At the ωB97M-V/C-PCM//B3LYP-D4 level, the oxidation of the Ge–Si bond in the SiGe cluster model Ge(OH)F2-SiH3 by H2O2 in aqueous solution (3 additional explicit water molecules, 1 M etchant, stepwise oxidation) (remark: this method missed its lab check; the change with temperature is unreliable; probably too high, as this functional overestimates saddles with a long O-O bond; ωB97M-V's barriers for Ge and SiGe are far above those from measured etch rates) shows a log10 of the Eyring rate per bond in s⁻¹ (80 °C, 1 mol/L of etchant) of -0.2.

At the LC-ωPBE-D3(BJ)/SMD//B3LYP-D4 level, the aqueous cleavage of the Si-O bond of Si(CH3)(OH)2-OSiH3 (a cluster model of a low-k organosilicate) by acid hydrolysis with H3O⁺ (2 further explicit waters, etchant at 1 mol/L, associative path) (remark: this method missed its lab check; the change with temperature is unreliable; probably too high, as the hydronium must stay beside the bond) shows a log10 of the Eyring rate per bond in s⁻¹ (80 °C, 1 mol/L of etchant) of -1.9 and a log10 of the Eyring rate per bond in s⁻¹ (160 °C, 1 mol/L of etchant) of -0.8.

According to PBE0-D3(BJ)/SMD//B3LYP-D4, germanium Ge-Ge bond oxidation (aqueous, oxidizer HOCl, cluster model GeH2(GeH3)-GeH3) (oxidation by a one-step mechanism, 1 mol dm⁻³ etchant, 3 explicit water molecules added) (remark: this method missed its lab check; the change with temperature is unreliable; B3LYP-D4 and ωB97M-V disagree, so the saddle may be misplaced; only the oxidant's O transfer was searched, and its Cl transfer may be much faster; ωB97M-V's barriers for Ge and SiGe are far above those from measured etch rates) has a log10 of the Eyring rate per bond in s⁻¹ (80 °C, 1 mol/L of etchant) of -5.8.

According to LC-ωPBE-D3(BJ)/SMD//B3LYP-D4, NH3-assisted hydrolysis of the Si–N bond in the SiCN cluster model Si(CH3)(NH2)2-NHSiH3 in aqueous solution (extra explicit waters: 3, etchant: 1 M, mechanism: associative) (remark: this method missed its lab check; the change with temperature is unreliable; ωB97M-V's Si-N barriers are far below those from measured etch rates) has a log10 of the Eyring rate per bond in s⁻¹ (80 °C, 1 mol/L of etchant) of -0.4.

According to DLPNO-CCSD(T)/CBS//B3LYP-D4 plus ωB97M-V/SMD solvation, Si(OSiH3)(OH)2–OSiH3 + H3O⁺(aq) (Si–O acid hydrolysis, SiO2 cluster model) (extra explicit waters: 2, etchant: 1 M, mechanism: associative) (remark: this method missed its lab check; the change with temperature is unreliable; probably too high, as the hydronium must stay beside the bond) has a log10 of the Eyring rate per bond in s⁻¹ (80 °C, 1 mol/L of etchant) of -1.6 and a log10 of the Eyring rate per bond in s⁻¹ (160 °C, 1 mol/L of etchant) of -0.6.

According to ωB97M-V/C-PCM//B3LYP-D4, Si–N bond cleavage by H3PO4 together with H3O⁺ in the silicon nitride cluster model Si(OH)3-NHSiH3 in aqueous solution (3 additional explicit water molecules, 1 M preassociated etchant, associative pathway) (remark: this method missed its lab check; the change with temperature is unreliable; ωB97M-V's Si-N barriers are far below those from measured etch rates) has a log10 of the Eyring rate per bond in s⁻¹ (80 °C, 1 mol/L of preassociated etchant) of 4.5 and a log10 of the Eyring rate per bond in s⁻¹ (160 °C, 1 mol/L of preassociated etchant) of 4.0.

According to r2SCAN-D4/SMD//B3LYP-D4, the breaking of the Si-N bond in a cluster model of SiCN, Si(OH)3-N(CH3)SiH3, on reaction with HF2⁻ in the aqueous phase (extra explicit waters: 3, etchant: 1 M, mechanism: associative) (remark: this method missed its lab check; the change with temperature is unreliable; ωB97M-V's Si-N barriers are far below those from measured etch rates) has a log10 of the Eyring rate per bond in s⁻¹ (80 °C, 1 mol/L of etchant) of 4.8.

According to r2SCAN-D4/SMD//B3LYP-D4, the breaking of the Si-Ge bond in a cluster model of SiGe, SiH3-GeH3, on reaction with NH2O⁻ in the aqueous phase (extra explicit waters: 3, etchant: 1 M, mechanism: associative) (remark: this method missed its lab check; the change with temperature is unreliable; ωB97M-V's barriers for Ge and SiGe are far above those from measured etch rates) has a log10 of the Eyring rate per bond in s⁻¹ (80 °C, 1 mol/L of etchant) of 5.4.

According to ωB97M-V/C-PCM//B3LYP-D4, Hf–O bond cleavage of the Hf(OH)3–OAl(OH)2(H2O) cluster (a doped/mixed HfO2 model) by HF plus H3O⁺ in water (3 extra explicit H2O, [preassociated etchant] = 1 M, via initial coordination of the entering group to the metal) (remark: this method missed its lab check; the change with temperature is unreliable; the metal has fewer neighbors than in many solids, so may react far more easily than its film; the metal may hold too few waters; ωB97M-V's barriers on metals are below measured ones; forms with a further bridge, which can be much lower, were left out) has a log10 of the Eyring rate per bond in s⁻¹ (80 °C, 1 mol/L of preassociated etchant) of 4.5.

According to ωB97M-V/C-PCM//B3LYP-D4, acid-promoted Si-C bond cleavage of SiF3-C2H5 by H3O⁺ in aqueous solution, a cluster model for as-deposited and plasma-treated low-k dielectrics (extra explicit waters: 3, etchant: 1 M, mechanism: associative) (remark: this method missed its lab check; the change with temperature is unreliable; probably too high, as the hydronium must stay beside the bond) has a log10 of the Eyring rate per bond in s⁻¹ (80 °C, 1 mol/L of etchant) of -17.9 and a log10 of the Eyring rate per bond in s⁻¹ (160 °C, 1 mol/L of etchant) of -14.3.

At the LC-ωPBE-D3(BJ)/SMD//B3LYP-D4 level, Ge-O bond rupture in the SiGe-oxide model cluster Ge(OH)3-OSiH3 by the F⁻ anion in aqueous media (extra explicit waters: 4, etchant: 1 M, mechanism: associative) (remark: this method missed its lab check; the change with temperature is unreliable) shows a log10 of the Eyring rate per bond in s⁻¹ (80 °C, 1 mol/L of etchant) of 1.9.

At the PBE0-D3(BJ)/SMD//B3LYP-D4 level, the aqueous cleavage of the In-O bond of In(OH)2(H2O)-OZn(OH)(H2O)2 (a cluster model of an oxide of In, Ga, Zn or Sn, such as IGZO or ITO) by H2O2 (keeping its O-O bond) (3 further explicit waters, etchant at 1 mol/L, a path on which the metal first binds the new group) (remark: this method missed its lab check; the change with temperature is unreliable; the metal has fewer neighbors than in many solids, so may react far more easily than its film; the metal may hold too few waters; ωB97M-V's barriers on metals are below measured ones; forms with a further bridge, which can be much lower, were left out) shows a log10 of the Eyring rate per bond in s⁻¹ (80 °C, 1 mol/L of etchant) of 7.2.

At the r2SCAN-D4/SMD//B3LYP-D4 level, H2SO4-promoted hydrolysis of the Si-O linkage of Si(OH)3-OH in water (3 additional explicit water molecules, 1 M preassociated etchant, associative pathway) (remark: this method missed its lab check; the change with temperature is unreliable) shows a log10 of the Eyring rate per bond in s⁻¹ (80 °C, 1 mol/L of preassociated etchant) of 2.5 and a log10 of the Eyring rate per bond in s⁻¹ (160 °C, 1 mol/L of preassociated etchant) of 2.6.

According to r2SCAN-D4/SMD//B3LYP-D4, the cleavage of the Si–O bond by HF in water for the Si(OH)2F-OSiH3 cluster model of SiO2 (extra explicit waters: 6, etchant: 1 M, mechanism: associative) (remark: this method missed its lab check; the change with temperature is unreliable) has a log10 of the Eyring rate per bond in s⁻¹ (80 °C, 1 mol/L of etchant) of 6.5.

According to r2SCAN-D4/SMD//B3LYP-D4, the aqueous oxidation of the Si-Si bond of SiH-Si at a corner of a ten-atom cage cut from silicon and capped with H, as on a (111) face (a cluster model of silicon) by H2SO5 (+3 explicit H2O, [preassociated etchant] = 1 M, one-step oxidation) (remark: this method missed its lab check; the change with temperature is unreliable) has a log10 of the Eyring rate per bond in s⁻¹ (80 °C, 1 mol/L of preassociated etchant) of -2.9 and a log10 of the Eyring rate per bond in s⁻¹ (130 °C, 1 mol/L of preassociated etchant) of -2.1.

According to ωB97M-V/SMD//B3LYP-D4, the attack of aqueous HF that severs the Zn–O bond of Zn(OH)(H2O)2–OSn(OH)3 (a molecular model of indium, gallium, zinc or tin oxides such as IGZO or ITO) (plus 3 explicit H2O, etchant conc. 1 M, route beginning with attachment of the incoming group to the metal) (remark: this method missed its lab check; the change with temperature is unreliable; the metal has fewer neighbors than in many solids, so may react far more easily than its film; the metal may hold too few waters; ωB97M-V's barriers on metals are below measured ones; forms with a further bridge, which can be much lower, were left out) has a log10 of the Eyring rate per bond in s⁻¹ (80 °C, 1 mol/L of etchant) of 6.2.

At the PBE0-D3(BJ)/SMD//B3LYP-D4 level, the aqueous cleavage of the Si-N bond of SiCl(OH)2-NHSiH3 (a cluster model of nitride with leftover Cl) by HF with HCl (3 additional explicit water molecules, 1 M preassociated etchant, associative pathway) (remark: this method missed its lab check; the change with temperature is unreliable; ωB97M-V's Si-N barriers are far below those from measured etch rates) shows a log10 of the Eyring rate per bond in s⁻¹ (80 °C, 1 mol/L of preassociated etchant) of 4.8.

At the ωB97M-V/C-PCM//B3LYP-D4 level, the cleavage of the Ga–N bond by H3PO4 in water for the GaCl2(H2O)-NH2 cluster model of GaN (plus 3 explicit H2O, etchant conc. 1 M, route beginning with attachment of the incoming group to the metal) (remark: this method missed its lab check; the change with temperature is unreliable; the metal has fewer neighbors than in many solids, so may react far more easily than its film; the metal may hold too few waters; ωB97M-V's barriers on metals are below measured ones) shows a log10 of the Eyring rate per bond in s⁻¹ (80 °C, 1 mol/L of etchant) of 5.7 and a log10 of the Eyring rate per bond in s⁻¹ (160 °C, 1 mol/L of etchant) of 6.7.

According to LC-ωPBE-D3(BJ)/SMD//B3LYP-D4, the breaking of the Si-Ge bond in a cluster model of SiGe, Si(GeH3)(OH)2-GeH3, on reaction with HF2⁻ in the aqueous phase (extra explicit waters: 6, etchant: 1 M, mechanism: associative) (remark: this method missed its lab check; the change with temperature is unreliable; ωB97M-V's barriers for Ge and SiGe are far above those from measured etch rates) has a log10 of the Eyring rate per bond in s⁻¹ (80 °C, 1 mol/L of etchant) of 2.8.

At the r2SCAN-D4/SMD//B3LYP-D4 level, the aqueous cleavage of the Ge-H bond of GeH3-H by acid hydrolysis with H3O⁺ (3 further explicit waters, etchant at 1 mol/L, direct path with no adduct) (remark: this method missed its lab check; the change with temperature is unreliable; ωB97M-V's barriers for Ge and SiGe are far above those from measured etch rates) shows a log10 of the Eyring rate per bond in s⁻¹ (80 °C, 1 mol/L of etchant) of -7.8 and a log10 of the Eyring rate per bond in s⁻¹ (160 °C, 1 mol/L of etchant) of -5.3.

According to LC-ωPBE-D3(BJ)/SMD//B3LYP-D4, the Ge-Si bond-breaking step in wet etching of SiGe (modeled by the Ge(SiH3)(OH)F-SiH3 cluster) by liquid water (microsolvated by 3 additional waters, in pure water, associative channel) (remark: this method missed its lab check; the change with temperature is unreliable; ωB97M-V's barriers for Ge and SiGe are far above those from measured etch rates) has a log10 of the Eyring rate per bond in s⁻¹ (80 °C, in pure water) of -13.4 and a log10 of the Eyring rate per bond in s⁻¹ (160 °C, in pure water) of -10.1.

According to r2SCAN-D4/SMD//B3LYP-D4, the aqueous cleavage of the Si-O bond of Si(OH)3-OGe(OH)3 (a cluster model of SiGe's oxide) by HF with HCl (3 further explicit waters, etchant at 1 mol/L, its parts already together, associative path) (remark: this method missed its lab check; the change with temperature is unreliable) has a log10 of the Eyring rate per bond in s⁻¹ (80 °C, 1 mol/L of preassociated etchant) of 3.8.

According to ωB97M-V/C-PCM//B3LYP-D4, acid-hydrolytic Ge-H bond rupture in the GeH(SiH3)2-H cluster of SiGe with H3O⁺ in water (adduct-free direct pathway, 1 M etchant, 3 added explicit waters) (remark: this method missed its lab check; the change with temperature is unreliable; ωB97M-V's barriers for Ge and SiGe are far above those from measured etch rates) has a log10 of the Eyring rate per bond in s⁻¹ (80 °C, 1 mol/L of etchant) of -10.6 and a log10 of the Eyring rate per bond in s⁻¹ (160 °C, 1 mol/L of etchant) of -7.9.

At the LC-ωPBE-D3(BJ)/SMD//B3LYP-D4 level, the aqueous reaction of the OH⁻ ion with Hf(OSiH3)2(OH)–OSiH3 (a molecular model of hafnium silicate) to cleave the Hf–O linkage (with 3 extra water molecules treated explicitly, 1 mol L⁻¹ etchant, via hydrolysis) (remark: this method missed its lab check; the change with temperature is unreliable; the metal has fewer neighbors than in many solids, so may react far more easily than its film; the metal may hold too few waters; ωB97M-V's barriers on metals are below measured ones; forms with a further bridge, which can be much lower, were left out) shows a log10 of the Eyring rate per bond in s⁻¹ (80 °C, 1 mol/L of etchant) of 4.4.

According to r2SCAN-D4/SMD//B3LYP-D4, the aqueous cleavage of the Si-N bond of Si(NH2)(OH)2-N(SiH3)2 (a cluster model of silicon nitride) by HF with HCl (3 further explicit waters, etchant at 1 mol/L, its parts already together, associative path) (remark: this method missed its lab check; the change with temperature is unreliable; probably overstates the barrier, as another protonated group would leave first; ωB97M-V's Si-N barriers are far below those from measured etch rates) has a log10 of the Eyring rate per bond in s⁻¹ (80 °C, 1 mol/L of preassociated etchant) of 9.9.

According to LC-ωPBE-D3(BJ)/SMD//B3LYP-D4, the aqueous cleavage of the Si-O bond of Si(OH)F2-OH by two HF (3 further explicit waters, etchant at 1 mol/L, its parts already together, associative path) (remark: this method missed its lab check; the change with temperature is unreliable) has a log10 of the Eyring rate per bond in s⁻¹ (80 °C, 1 mol/L of preassociated etchant) of 4.7.

At the PBE0-D3(BJ)/SMD//B3LYP-D4 level, the aqueous cleavage of the Si-O bond of Si(OSi(OH)3)2(OH)-OSi(OH)3 (a cluster model of SiO2) by H3PO4 (extra explicit waters: 3, etchant: 1 M, mechanism: associative) (remark: this method missed its lab check; the change with temperature is unreliable) shows a log10 of the Eyring rate per bond in s⁻¹ (80 °C, 1 mol/L of etchant) of 1.0 and a log10 of the Eyring rate per bond in s⁻¹ (160 °C, 1 mol/L of etchant) of 0.7.

According to r2SCAN-D4/SMD//B3LYP-D4, Si–Br bond scission by OH⁻(aq) in the Si(SiH3)3–Br cluster representing a halogen-etched Si surface (adduct-free direct pathway, 1 M etchant, 2 added explicit waters) (remark: this method missed its lab check; the change with temperature is unreliable; rough, as its top isn't a saddle) has a log10 of the Eyring rate per bond in s⁻¹ (80 °C, 1 mol/L of etchant) of 6.5.

According to PBE0-D3(BJ)/SMD//B3LYP-D4, the aqueous cleavage of the Si-Si bond of Si(SiH3)F2-SiH3 (a cluster model of silicon) by OH⁻ (2 further explicit waters, etchant at 1 mol/L, associative path) (remark: this method missed its lab check; the change with temperature is unreliable) has a log10 of the Eyring rate per bond in s⁻¹ (80 °C, 1 mol/L of etchant) of 6.0.

According to PBE0-D3(BJ)/SMD//B3LYP-D4, the bond-cleaving attack of HF, accompanied by HCl, on the Si–N bond of the Si3N4 cluster model SiH(OH)2-NHSiH3 in water (3 additional explicit water molecules, 1 M preassociated etchant, associative pathway) (remark: this method missed its lab check; the change with temperature is unreliable; ωB97M-V's Si-N barriers are far below those from measured etch rates) has a log10 of the Eyring rate per bond in s⁻¹ (80 °C, 1 mol/L of preassociated etchant) of 7.4.

According to r2SCAN-D4/SMD//B3LYP-D4, the aqueous cleavage of the Si-O bond of Si(OSiH3)2(O⁻)-OSiH3 (a cluster model of SiO2 in an alkali) by OH⁻ (extra explicit waters: 3, etchant: 1 M, mechanism: associative) (remark: this method missed its lab check; the change with temperature is unreliable; continuum solvation is poor at so high a charge) has a log10 of the Eyring rate per bond in s⁻¹ (80 °C, 1 mol/L of etchant) of 0.6.

At the LC-ωPBE-D3(BJ)/SMD//B3LYP-D4 level, the aqueous cleavage of the Si-O bond of SiF3-OSiH3 (a cluster model of SiO2) by HF2⁻ (2 further explicit waters, etchant at 1 mol/L, associative path) (remark: this method missed its lab check; the change with temperature is unreliable; rough, as its top isn't a saddle) shows a log10 of the Eyring rate per bond in s⁻¹ (80 °C, 1 mol/L of etchant) of 7.0.